First-principles data

We ran r²SCAN+rVV10 on SSb2Te2 (R-3m, rhombohedral) and found that its net spin moment is 0.00 Bohr magnetons per atom.

We ran r2SCAN meta-GGA on FeSbSn (P4/mbm, tetragonal) and found that its net spin moment is 0.83 Bohr magnetons per atom.

When B6Li2ScTi (P-6m2, hexagonal) is calculated with r2SCAN meta-GGA, the net spin moment is 0.00 Bohr magnetons per atom.

When Mg6N4O5Ti2V (P2/c, monoclinic) is calculated with r2SCAN meta-GGA, the net spin moment is 0.00 Bohr magnetons per atom.

We ran r2SCAN meta-GGA on Cu2O3Si (Pmmn, orthorhombic) and found that its net spin moment is 0.00 Bohr magnetons per atom.

When BaPrCuS3 (Cmcm) is calculated with r²SCAN+rVV10 (remark: 4f moments left out), the net spin moment is 0.00 Bohr magnetons per atom.

We ran r2SCAN meta-GGA on Ag2AlInTe4 (I-4, tetragonal) and found that its net spin moment is 0.00 Bohr magnetons per atom.

When Ca2HgSn (Fm-3m, cubic) is calculated with r2SCAN meta-GGA, the net spin moment is 0.00 Bohr magnetons per atom.

When F9Ga3H4N (P6_3mc, hexagonal) is calculated with DFT (PBEsol), the net spin moment is 0.00 Bohr magnetons per atom.

We ran r2SCAN meta-GGA on ordered Ga0.8Al0.2 (R-3, rhombohedral) and found that its net spin moment is 0.00 Bohr magnetons per atom.

When B5BeGeMg (Cmce, orthorhombic) is calculated with r2SCAN meta-GGA, the net spin moment is 0.00 Bohr magnetons per atom.

When ThRhSb (F-43m) is calculated with r2SCAN meta-GGA, the net spin moment is 0.00 Bohr magnetons per atom.

We ran r2SCAN meta-GGA on N4NbTi (Cmcm, orthorhombic) and found that its net spin moment is 0.00 Bohr magnetons per atom.

We ran r2SCAN meta-GGA on B2O6Rb3Sc (Fd-3m, cubic) and found that its net spin moment is 0.00 Bohr magnetons per atom.

We ran r²SCAN+U on CuLiO2 (P6_3/m, hexagonal) and found that its net spin moment is 0.00 Bohr magnetons per atom.

When ordered In0.5Ga1.5O3 (Cm, monoclinic) is calculated with HSE06 hybrid DFT, the net spin moment is 0.00 Bohr magnetons per atom.

When Pb2MoO4 (P-4) is calculated with r2SCAN meta-GGA, the net spin moment is 0.00 Bohr magnetons per atom.

When LaSSbTh (R3m, rhombohedral) is calculated with r2SCAN meta-GGA, the net spin moment is 0.00 Bohr magnetons per atom.

We ran r2SCAN meta-GGA on Ca6FeN5 (Pnma, orthorhombic) and found that its net spin moment is 0.00 Bohr magnetons per atom.

We ran r2SCAN meta-GGA on MgNi (P4/mmm) and found that its net spin moment is 0.00 Bohr magnetons per atom.

When Al2CS (I-42d, tetragonal) is calculated with r2SCAN meta-GGA, the net spin moment is 0.00 Bohr magnetons per atom.

When Cu3S6Sc2Y (Pnma, orthorhombic) is calculated with r2SCAN meta-GGA, the net spin moment is 0.00 Bohr magnetons per atom.

We ran r2SCAN meta-GGA on AlGeH4NO4 (I-4, tetragonal) and found that its net spin moment is 0.00 Bohr magnetons per atom.

When HfN2Sc (I4_1/amd, tetragonal) is calculated with r2SCAN meta-GGA, the net spin moment is 0.00 Bohr magnetons per atom.

When BaF4OTi (C2/c, monoclinic) is calculated with r²SCANh, the net spin moment is 0.00 Bohr magnetons per atom.

When Co4CuGe4Nb3SiTi2 (I-4m2, tetragonal) is calculated with r2SCAN meta-GGA, the net spin moment is 0.00 Bohr magnetons per atom.

When Hf5N5O2 (C2/m, monoclinic) is calculated with r2SCAN meta-GGA, the net spin moment is 0.00 Bohr magnetons per atom.

When PSnTe3 (R-3, rhombohedral) is calculated with r2SCAN meta-GGA, the net spin moment is 0.00 Bohr magnetons per atom.

We ran r²SCAN+rVV10 on InSnTe2 (R-3m, rhombohedral) and found that its net spin moment is 0.00 Bohr magnetons per atom.

When In2NbS2 (R3m) is calculated with r²SCAN+rVV10, the net spin moment is 0.00 Bohr magnetons per atom.

We ran r²SCAN+rVV10 on Bi2GaS4 (P-4m2, tetragonal) and found that its net spin moment is 0.00 Bohr magnetons per atom.

We ran r2SCAN meta-GGA on C2TiW (R-3m, rhombohedral) and found that its net spin moment is 0.00 Bohr magnetons per atom.